At the DD-PBE0 on HSE06 geometries level, N on O's site next to N on O's site in hexagonal La2O3 [P-3m1] (charge +1, spin 1/2, on the O site with 6 La at a mean 2.73 Å and the O site with 4 La at a mean 2.39 Å, about Cs symmetry, nucleus: La with 6 O at 2.33 to 2.86 Å and 2 N at 2.50 to 2.94 Å, 2.94 Å from the atom with the most spin) (remark: this charge is never the stable one; the isotropic part lacks core polarization) shows an isotropic part of the ¹³⁹La hyperfine tensor of 21.2 MHz and an axial component T of the ¹³⁹La A-tensor (A∥ = a_iso + 2T) of 14.8 MHz.